{"compound": "Pb₂SnTiO₆", "space_group": "P4/mmm", "method": "MACE-MPA-0 (machine-learned potential)", "remark": "without LO-TO splitting", "top zone-centre optical mode [cm^-1]": 704}
{"compound": "CrNiCo₄Al₂", "space_group": "R-3m", "method": "SevenNet-0 (machine-learned potential)", "remark": "without LO-TO splitting", "top zone-centre optical mode [cm^-1]": 333}
{"compound": "URhGa₅", "space_group": "P4/mmm", "system": "+1.6% uniaxial strain parallel to [100]", "method": "MACE-MPA-0 (machine-learned potential)", "remark": "without LO-TO splitting", "top zone-centre optical mode [cm^-1]": 244}
{"compound": "W2CoAl3", "space_group": "R-3m", "method": "SevenNet-l3i5 (machine-learned potential)", "remark": "without LO-TO splitting", "top zone-centre optical mode [cm^-1]": 563}
{"compound": "COSe", "space_group": "R3m", "system": "+3% biaxial strain in the (10-10) plane", "method": "HSE06+D3", "remark": "without LO-TO splitting", "top zone-centre optical mode [cm^-1]": 2066}
{"compound": "BiAsSe₂Te", "space_group": "R-3m", "method": "PET-OMat-S+D3(BJ) (machine-learned potential)", "remark": "without LO-TO splitting", "top zone-centre optical mode [cm^-1]": 205}
{"compound": "Li2SnO3", "space_group": "Cmc21", "method": "PBEsol", "remark": "without LO-TO splitting", "top zone-centre optical mode [cm^-1]": 678}
{"compound": "Co₂NiGa", "space_group": "P4/mmm", "method": "GAM", "remark": "without LO-TO splitting", "top zone-centre optical mode [cm^-1]": 295}
{"compound": "Al₂Si₂O₇", "space_group": "Fd-3m", "system": "at the lattice parameters of Sc₂Si₂O₇", "method": "PBEsol", "remark": "without LO-TO splitting", "top zone-centre optical mode [cm^-1]": 859}
{"compound": "ZnZrPd₂", "space_group": "P6₃/mmc", "method": "PET-OMAD-S (machine-learned potential)", "remark": "without LO-TO splitting", "top zone-centre optical mode [cm^-1]": 220}
{"compound": "MoPd4", "space_group": "I4/m", "method": "PBEsol", "remark": "without LO-TO splitting", "top zone-centre optical mode [cm^-1]": 219}
{"compound": "Sc₂CrCo₃", "space_group": "R-3m", "method": "PBEsol", "remark": "without LO-TO splitting", "top zone-centre optical mode [cm^-1]": 329}
{"compound": "Ba₂Ca₂SbBiSe", "space_group": "I4mm", "method": "PET-MAD-S 1.6 (machine-learned potential)", "remark": "without LO-TO splitting", "top zone-centre optical mode [cm^-1]": 333}
{"compound": "TaW3Co8", "space_group": "P-4m2", "method": "PBEsol", "remark": "without LO-TO splitting", "top zone-centre optical mode [cm^-1]": 416}
{"compound": "Pd₂CuSn", "space_group": "P4/mmm", "system": "pressure: 4 GPa", "method": "SevenNet-l3i5 (machine-learned potential)", "remark": "without LO-TO splitting", "top zone-centre optical mode [cm^-1]": 193}
{"compound": "Sc₂Cu₂Al₂InSn", "space_group": "Cmmm", "method": "PBEsol", "remark": "without LO-TO splitting", "top zone-centre optical mode [cm^-1]": 316}